First-principles data

r2SCAN with hybrid band edges gives amorphous Si0.7Hf0.3O2 on Si (remark: a learned potential made the glass; this method failed its lab check) a conduction band discontinuity ΔEc (positive if higher in the insulator) of 2.41 eV and a valence band discontinuity ΔEv (positive if higher in the semiconductor) of 4.919 eV.
r2SCAN+rVV10 with HSE06 band edges gives the hexagonal MoC (10-11)/trigonal Ge₂Sb₂Te₅ (0001) interface (remark: this method failed a lab check: a barrier's change between two metals on one substrate) an n-type Schottky barrier height of -0.13 eV and a p-type Schottky barrier height of 0.46 eV.
r2SCAN with HSE06 band edges gives a CoSi₂ contact on InGaP₂ (001) (remark: this method failed a lab check: a barrier's change between two contacts on one III–V crystal; this method failed a lab check: a barrier's change between two nitrides or other such compounds on Si or Ge) an n-type Schottky barrier height of 0.95 eV and a p-type Schottky barrier height of 0.78 eV.
r2SCAN+rVV10 with HSE06 band edges predicts that the hexagonal YGa₂ (0001)/chalcopyrite CuBS₂ (103) interface (remark: this method failed a lab check: a barrier's change between two metals on one substrate) has an n-type Schottky barrier height of 1.16 eV and a p-type Schottky barrier height of 1.58 eV.
r2SCAN with HSE06 band edges predicts that ZrGa on AlN(0001) (remark: this method failed its lab check) has an n-type Schottky barrier height of 2.44 eV and a p-type Schottky barrier height of 3.17 eV.
DFT (r2SCAN) gives the interface of MoSi2(110) on Si(001) (remark: an idealized interface; this method failed its lab check) an n-type SBH of 0.61 eV and a ΦBp of 0.17 eV.
r2SCAN with HSE06 band edges predicts that ZrSi on CdSe(10-10) (remark: this method failed a lab check: a barrier's change between two contacts on one III–V crystal; this method failed a lab check: a barrier's change between two nitrides or other such compounds on Si or Ge) has an n-type Schottky barrier height of -0.29 eV and a p-type Schottky barrier height of 1.70 eV.
r2SCAN+rVV10 with HSE06 band edges gives the C15 ScNi₂ (100)/tetragonal TeO₂ (100) interface (remark: this method failed a lab check: a barrier's change between two metals on one substrate) an n-type Schottky barrier height of 2.25 eV and a p-type Schottky barrier height of 1.87 eV.
r2SCAN with HSE06 band edges gives a Tl contact on InP (110) (remark: this method failed a lab check: a barrier's change between two contacts on one III–V crystal; this method failed a lab check: a barrier's change between two nitrides or other such compounds on Si or Ge) an n-type Schottky barrier height of 0.37 eV and a p-type Schottky barrier height of 0.96 eV.
r2SCAN with HSE06 band edges predicts that Ru2Si on 4H-SiC(0001) (remark: this method failed its lab check) has an n-type Schottky barrier height of 1.24 eV and a p-type Schottky barrier height of 1.90 eV.
r2SCAN+rVV10 with HSE06 band edges gives Ru (0001) in contact with SrF₂ (111) an n-type Schottky barrier height of 3.61 eV.
r2SCAN with HSE06 band edges gives a FeCo₂Si contact on Si (111) (remark: this method failed its lab check) an n-type Schottky barrier height of 0.42 eV and a p-type Schottky barrier height of 0.70 eV.
r2SCAN+rVV10 with HSE06 band edges gives Ir (111) in contact with HfGeO₄ (001) an n-type Schottky barrier height of 2.63 eV.
r2SCAN with HSE06 band edges gives a NiSb₂ contact on Ge (110) (remark: this method failed its lab check) an n-type Schottky barrier height of 0.60 eV and a p-type Schottky barrier height of 0.05 eV.
r2SCAN+rVV10 with HSE06 band edges predicts that Rh(001) on SrO-ended SrTiO3(001) (cubic perovskite structure) has an n-type Schottky barrier height of 0.95 eV.
r2SCAN with HSE06 band edges predicts that ScAu on AlGaN2(0001) (remark: this method failed its lab check) has an n-type Schottky barrier height of 1.29 eV and a p-type Schottky barrier height of 2.90 eV.
r2SCAN with HSE06 band edges predicts that a CoSi₂ contact on Si (110), with Al segregated at the interface (remark: this method failed its lab check) has an n-type Schottky barrier height of 0.52 eV and a p-type Schottky barrier height of 0.60 eV.
r2SCAN+rVV10 with HSE06 band edges predicts that Pnma PtSi(011) on Cm B4C(010) (remark: this method failed a lab check: a barrier's change between two metals on one substrate) has an n-type Schottky barrier height of 2.25 eV and a p-type Schottky barrier height of 1.54 eV.
r2SCAN+rVV10 with HSE06 band edges gives the B2 TbMg (110)/monoclinic Y₂SiO₅ (20-1) interface (remark: this method failed a lab check: a barrier's change between two metals on one substrate; 4f levels left out) an n-type Schottky barrier height of 1.35 eV and a p-type Schottky barrier height of 5.21 eV.
r2SCAN with HSE06 band edges gives Co2Si on Si(001), with segregated As (remark: this method failed its lab check) an n-type Schottky barrier height of 0.50 eV and a p-type Schottky barrier height of 0.62 eV.
r2SCAN+rVV10 with HSE06 band edges gives the L12 VIr₃ (100)/orthorhombic Sr₂Ta₂O₇ (010) interface (remark: this method failed a lab check: a barrier's change between two metals on one substrate) an n-type Schottky barrier height of 0.05 eV and a p-type Schottky barrier height of 4.31 eV.
r2SCAN with HSE06 band edges predicts that ScGa3 on AlGaN2(0001) (remark: this method failed its lab check) has an n-type Schottky barrier height of 1.88 eV and a p-type Schottky barrier height of 2.30 eV.
r2SCAN with HSE06 band edges gives Er on Cd2SeTe(110) (remark: this method failed a lab check: a barrier's change between two contacts on one III–V crystal; this method failed a lab check: a barrier's change between two nitrides or other such compounds on Si or Ge; 4f levels left out) an n-type Schottky barrier height of -0.52 eV and a p-type Schottky barrier height of 1.61 eV.
r2SCAN with HSE06 band edges gives a VH₂ contact on Si (001) (remark: this method failed its lab check) an n-type Schottky barrier height of 0.43 eV and a p-type Schottky barrier height of 0.69 eV.